Computed values

hybrid DFT (HSE06) gives the polar Pca2₁ phase of HfO₂ with 3.12 cat.% Sr and 3.12 cat.% W (stress-free, one quasi-random Hf30SrWO64 cell, single domain, axis 1 the long one and 3 along the polarization as counted from fluorite) (remark: not checked against measurements) a 33 component of the piezoelectric stress tensor e of -1.52 C/m2, a 31 component of the piezoelectric stress tensor e of -2.66 C/m2, a 32 component of the piezoelectric stress tensor e of -1.59 C/m2, a 15 component of the piezoelectric stress tensor e of -0.41 C/m2 and a 24 component of the piezoelectric stress tensor e of 0.54 C/m2.
DFT (PBEsol) predicts that Be and Zr co-doped wurtzite GaN (25% and 25% of cation sites, respectively) (stress-free, one quasi-random Ga24Be12Zr12N48 cell, single domain) (remark: not checked against measurements) has a 33 component of the piezoelectric stress tensor e of 1.69 C/m2, a 31 component of the piezoelectric stress tensor e of -0.42 C/m2, a 15 component of the piezoelectric stress tensor e of -0.16 C/m2 and an e31,f of -1.20 C/m2.
r²SCAN+rVV10 gives polar orthorhombic (Pca21) HfO₂ with Gd on 12.5% of the cation sites and compensating vacancies on 3.12% of the O sites ((111) film at 0% biaxial strain, one quasi-random Hf28Gd4O62 cell, single domain, axis 1 the long one and 3 along the polarization as counted from fluorite) (remark: not checked against measurements) a 33 component of the piezoelectric stress tensor e of -0.75 C/m2, a 31 component of the piezoelectric stress tensor e of -0.23 C/m2, a 32 component of the piezoelectric stress tensor e of -1.03 C/m2, a 15 component of the piezoelectric stress tensor e of 0.23 C/m2 and a 24 component of the piezoelectric stress tensor e of 0.66 C/m2.
DFT (r2SCAN) predicts that polar orthorhombic (Pca21) Hf0.5Zr0.5O2 with N on 3.12% of the anion sites and compensating vacancies on 1.56% of the O sites ((111) film at -2% biaxial strain, one quasi-random Hf16Zr16O61N2 cell, single domain, axis 1 the long one and 3 along the polarization as counted from fluorite) (remark: not checked against measurements) has a 33 component of the piezoelectric stress tensor e of -1.31 C/m2, a 31 component of the piezoelectric stress tensor e of -1.12 C/m2, a 32 component of the piezoelectric stress tensor e of -1.53 C/m2, a 15 component of the piezoelectric stress tensor e of -0.11 C/m2 and a 24 component of the piezoelectric stress tensor e of 0.74 C/m2.
DFT (PBEsol) gives wurtzite ZnO with Ce on 4.17% of the cation sites and compensating vacancies on 4.17% of the cation sites (stress-free, one quasi-random Zn44Ce2O48 cell, single domain) (remark: not checked against measurements) a 33 component of the piezoelectric stress tensor e of 1.07 C/m2, a 31 component of the piezoelectric stress tensor e of -0.65 C/m2, a 15 component of the piezoelectric stress tensor e of -0.50 C/m2 and an e31,f of -1.16 C/m2.
DFT (PBEsol) predicts that Gd,Ti-codoped polar orthorhombic (Pca2_1) Hf₀.₅Zr₀.₅O₂ with Gd on 6.25% and Ti on 3.12% of the cation sites and compensating vacancies on 1.56% of the O sites (stress-free, one quasi-random Zr15Hf14Gd2TiO63 cell, single domain, axis 1 the long one and 3 along the polarization as counted from fluorite) (remark: not checked against measurements; functionals disagree widely) has a 33 component of the piezoelectric stress tensor e of -1.17 C/m2.
DFT (r2SCAN) gives polar orthorhombic (Pca21) ZrO₂ with Tm on 6.25% of the cation sites and compensating vacancies on 1.56% of the O sites (stress-free, one quasi-random Zr30Tm2O63 cell, single domain, axis 1 the long one and 3 along the polarization as counted from fluorite) (remark: not checked against measurements) a 33 component of the piezoelectric stress tensor e of -1.27 C/m2, a 31 component of the piezoelectric stress tensor e of -1.49 C/m2, a 32 component of the piezoelectric stress tensor e of -1.72 C/m2, a 15 component of the piezoelectric stress tensor e of -0.22 C/m2 and a 24 component of the piezoelectric stress tensor e of 0.71 C/m2.
hybrid DFT (HSE06) gives Ca and Ge co-doped wurtzite GaN (4.17% and 4.17% of cation sites, respectively) (stress-free, one quasi-random Ga44Ca2Ge2N48 cell, single domain) (remark: not checked against measurements) a 33 component of the piezoelectric stress tensor e of 0.80 C/m2, a 31 component of the piezoelectric stress tensor e of -0.41 C/m2, a 15 component of the piezoelectric stress tensor e of -0.30 C/m2 and an e31,f of -0.63 C/m2.
DFT (PBEsol) predicts that polar orthorhombic (Pca21) Hf₀.₅Zr₀.₅O₂ with Ho on 12.5% of the cation sites and compensating vacancies on 3.12% of the O sites (stress-free, one quasi-random Hf14Zr14Ho4O62 cell, single domain, axis 1 the long one and 3 along the polarization as counted from fluorite) (remark: not checked against measurements; functionals disagree widely) has a 33 component of the piezoelectric stress tensor e of -0.63 C/m2.
r²SCAN+rVV10 predicts that Li and Y co-doped wurtzite ZnO (8.33% and 8.33% of cation sites, respectively) (stress-free, one quasi-random Zn40Li4Y4O48 cell, single domain) (remark: not checked against measurements) has a 33 component of the piezoelectric stress tensor e of 1.69 C/m2, a 31 component of the piezoelectric stress tensor e of -0.77 C/m2, a 15 component of the piezoelectric stress tensor e of -0.55 C/m2 and an e31,f of -1.84 C/m2.
DFT (r2SCAN) predicts that the polar Pca2₁ phase of Hf₀.₅Zr₀.₅O₂ with 6.25 cat.% La and 6.25 cat.% Ta ((001) film at +2% biaxial strain, one quasi-random Hf14Zr14La2Ta2O64 cell, single domain, axis 1 the long one and 3 along the polarization as counted from fluorite) (remark: not checked against measurements) has a 33 component of the piezoelectric stress tensor e of -3.13 C/m2, a 31 component of the piezoelectric stress tensor e of -5.94 C/m2, a 32 component of the piezoelectric stress tensor e of -3.21 C/m2, a 15 component of the piezoelectric stress tensor e of -0.96 C/m2 and a 24 component of the piezoelectric stress tensor e of 0.12 C/m2.
r²SCAN+rVV10 predicts that 12.5 cat% Al-doped polar orthorhombic ZrO₂ (Pca21) with charge-compensating vacancies on 3.12% of the oxygen sites and dopants sequentially filling neighboring cation layers perpendicular to the c axis (stress-free, Zr28Al4O62 cell, single domain, axis 1 the long one and 3 along the polarization as counted from fluorite) (remark: not checked against measurements; the polar phase is strongly distorted) has a 33 component of the piezoelectric stress tensor e of -1.08 C/m2, a 31 component of the piezoelectric stress tensor e of -1.39 C/m2, a 32 component of the piezoelectric stress tensor e of -1.54 C/m2, a 15 component of the piezoelectric stress tensor e of -0.14 C/m2 and a 24 component of the piezoelectric stress tensor e of 0.97 C/m2.